Computed values

| Crystal | Symmetry | System | Theory | Remark | Result |
|---|---|---|---|---|---|
| tetragonal Ti2NbRu3 | P4/mmm | (101) facet, thickness t = 8.7 Å | optB88-vdW | doubtful: it includes the strain energy of another functional's geometry | surface energy γ 2.83 J m-2 |
| MgBeSn2As4 | I-4 | (100) surface, 14.4 Å film | vdW-DF2 | - | valence band maximum below the vacuum level 4.93 eV |
| Mn2Rh3Sb | P-3m1 | (10-10) surface, 11.3 Å film | hybrid DFT (HSE06) | doubtful: it includes the strain energy of another functional's geometry | surface energy γ 1.81 J m-2 |
| hexagonal La2Zn3Al6 | P-62m | - | PET-OMat-S (machine-learned potential) | - | softest optical mode frequency at q = 0 (negative if unstable) 88.49 cm⁻¹ |
| tetragonal Rb5Hg19 | I4/m | Cd_Hg (4-fold site), substitution level 1/19 | DFT (r2SCAN) | - | cell length a 11.78 Å; unit-cell edge length c 10.93 Å; average of the 4 shortest interatomic distances from the doping site 2.932 Å; per-atom volume change ΔV/V0 -0.419 % |
| ZrPtSe3Te | Cm | - | r2SCAN+D3(BJ) | - | cell length a 6.613 Å; b 3.818 Å; unit-cell edge length c 11.78 Å; mass per unit volume 7.266 g/cc; average nearest-neighbour interatomic distance 2.639 Å; average distance between Zr and its 6 nearest neighbours 2.700 Å |
| trigonal MnCo3Al2 | P-3m1 | - | DFT-LDA | - | mean density of states in a window of roughly ±0.4 eV centred on EF 0.673 states/eV per atom; spin polarisation near the Fermi level 51.37 %; maximum spin magnetic moment on a single atom 2.634 Bohr magnetons |
| rhombohedral SrNiSi2 | R3m | H_i×, periodic cell with 32 atoms | BEEF-vdW | - | mean density of states in a window of roughly ±0.4 eV centred on EF 0.293 states/eV per atom |
| Ti2VMo2 | R-3m | (0001) surface, 9.0 Å film | hybrid DFT (HSE06) | doubtful: it includes the strain energy of another functional's geometry | surface energy γ 2.50 J m-2 |
| HfW2MoSi8 | Fmmm | As substituting for Si (next to 1 Mo, 5 Si and 4 W), 1 in 16 | DFT-LDA | - | mean density of states in a window of roughly ±0.4 eV centred on EF 0.279 states/eV per atom |
| monoclinic LiAuP2 | C2/m | (010) facet, thickness t = 11.3 Å | DFT (PBEsol) | - | calculated energy gap 0.00 eV |
| monoclinic YScIn4N6 | C2/m | - | mBJ | - | hole effective mass mh* harmonically averaged over directions 0.544 m_e |
| hexagonal ScZrPd4Ga2 | P-6m2 | Sc_Zr×, periodic cell with 32 atoms | DFT (PBEsol) | - | mean density of states in a window of roughly ±0.4 eV centred on EF 0.564 states/eV per atom |
| InSn | P-6m2 | - | hybrid DFT (HSE06) | - | mean density of states in a window of roughly ±0.2 eV centred on EF 0.471 states/eV per atom; average vF 12.44 10⁵ m/s |
| hexagonal MgS | P6_3mc | (10-10) facet, thickness t = 6.9 Å | r2SCAN+D3(BJ) | - | calculated energy gap 3.37 eV |
| TiMo3S7Te | P3m1 | Sc substituting for Mo (site 3 of 3), 1 in 9 | r2SCAN+rVV10 | - | mean density of states in a window of roughly ±0.4 eV centred on EF 0.296 states/eV per atom; spin polarisation near the Fermi level 25.27 %; net spin magnetization integrated over the cell 1.817 Bohr magnetons; maximum spin magnetic moment on a single atom 0.447 Bohr magnetons |